{"compound": "monoclinic As2MgO7V", "space_group": "P2_1/c", "method": "r²SCAN+U", "conduction-band effective mass along b [m_e]": 7.2, "electron effective mass m_e* at 8° from c [m_e]": 12}
{"compound": "NOTT-400 (C16H8O10Sc2)", "method": "r²SCAN+rVV10", "in-plane electron effective mass m*_ab [m_e]": 2.8, "m_e* along c [m_e]": 1.4}
{"compound": "orthorhombic CaPSbSrZn", "space_group": "Cmc2_1", "method": "r²SCAN+rVV10", "m_e* along c [m_e]": 0.45, "electron effective mass along the a axis [m_e]": 0.49, "conduction-band effective mass along b [m_e]": 1.7}
{"compound": "tetragonal ClInO3Ra2", "space_group": "P4/nmm", "method": "r2SCAN", "in-plane electron effective mass m*_ab [m_e]": 0.28, "m_e* along c [m_e]": 0.52}
{"compound": "hexagonal Cl6OYb4", "space_group": "P6_3mc", "method": "r2SCAN", "in-plane electron effective mass m*_ab [m_e]": 0.37, "m_e* along c [m_e]": 0.34}
{"compound": "monoclinic HKO6SiU", "space_group": "P2_1", "method": "r2SCAN", "conduction-band effective mass along b [m_e]": 13}
{"compound": "monoclinic Ca3CoIrO6", "space_group": "C2/c", "method": "r²SCAN+U", "conduction-band effective mass along b [m_e]": 45, "electron effective mass at 12° from [101] [m_e]": 49}
{"compound": "triclinic Ca2MgMn2O8·2H2O", "space_group": "P-1", "method": "r²SCAN+U", "electron effective mass at 11° from [1−10] [m_e]": 2.3, "electron effective mass at 14° from [110] [m_e]": 4.7, "electron effective mass at 3° from the normal to the ab plane [m_e]": 8.7}
{"compound": "Sr(BrO3)2", "space_group": "Cc", "method": "r2SCAN", "electron effective mass at 2° from [101] [m_e]": 2.7, "conduction-band effective mass along b [m_e]": 7.6, "electron effective mass at 3° from [10−1] [m_e]": 8.4}
{"compound": "tetragonal KLiNaPS4", "space_group": "I-4", "method": "r2SCAN", "in-plane electron effective mass m*_ab [m_e]": 1.0, "m_e* along c [m_e]": 0.63}
{"compound": "Na3Bi2PuS6", "space_group": "C2/m", "method": "r2SCAN", "conduction-band effective mass along b [m_e]": 5.9, "electron effective mass m_e* at 2° from a [m_e]": 8.8}
{"compound": "orthorhombic F5HfRb", "space_group": "Cmce", "method": "r2SCAN", "m_e* along c [m_e]": 1.7, "conduction-band effective mass along b [m_e]": 1.8}
{"compound": "monoclinic CoHfLa2O6", "space_group": "P2_1/c", "method": "r²SCAN+U", "conduction-band effective mass along b [m_e]": 16, "effective electron mass at 20° to the a* axis [m_e]": 45}
{"compound": "monoclinic Ca4Nb2O9", "space_group": "P2_1/c", "method": "r2SCAN", "electron effective mass m_e* at 17° from a [m_e]": 1.1, "conduction-band effective mass along b [m_e]": 1.9, "electron effective mass at 17° from the normal to the ab plane [m_e]": 2.1}
{"compound": "rhombohedral AmO7Pa2", "space_group": "R-3m", "method": "r2SCAN", "in-plane electron effective mass m*_ab [m_e]": 7.6}
{"compound": "orthorhombic AtCl2Ti", "space_group": "Amm2", "method": "r²SCAN+U+rVV10", "electron effective mass along the a axis [m_e]": 4.2, "conduction-band effective mass along b [m_e]": 16, "m_e* along c [m_e]": 19}
{"compound": "triclinic CuF6Li2Mg", "space_group": "P1", "method": "r2SCAN", "electron effective mass m_e* at 2° from c [m_e]": 11}
{"compound": "rhombohedral FeInO6Zn3", "space_group": "R3m", "method": "r²SCAN+U", "in-plane electron effective mass m*_ab [m_e]": 1.1, "m_e* along c [m_e]": 1.6}
{"compound": "Ba3Ce2O5F2", "space_group": "I4/mmm", "method": "r²SCAN+U", "in-plane electron effective mass m*_ab [m_e]": 0.63, "m_e* along c [m_e]": 5.0}
{"compound": "CaAgF3", "space_group": "Pnma", "method": "r2SCAN", "electron effective mass along the a axis [m_e]": 0.54, "m_e* along c [m_e]": 0.55, "conduction-band effective mass along b [m_e]": 0.57}
{"compound": "monoclinic Fe2O13Ru2Sr8", "space_group": "C2/m", "method": "r²SCAN+U", "electron effective mass m_e* at 13° from c [m_e]": 4.3, "effective electron mass at 13° to the a* axis [m_e]": 12}
{"compound": "Sr4As3", "space_group": "Pbam", "method": "r²SCAN+rVV10", "m_e* along c [m_e]": 0.27, "electron effective mass along the a axis [m_e]": 2.5, "conduction-band effective mass along b [m_e]": 2.7}
{"compound": "rhombohedral B2Cl8KNa", "space_group": "R-3", "method": "r²SCAN+rVV10", "in-plane electron effective mass m*_ab [m_e]": 1.1, "m_e* along c [m_e]": 2.3}
{"compound": "hexagonal C6N6O3", "space_group": "P6_3/m", "method": "r²SCAN+rVV10", "in-plane electron effective mass m*_ab [m_e]": 2.6, "m_e* along c [m_e]": 5.3}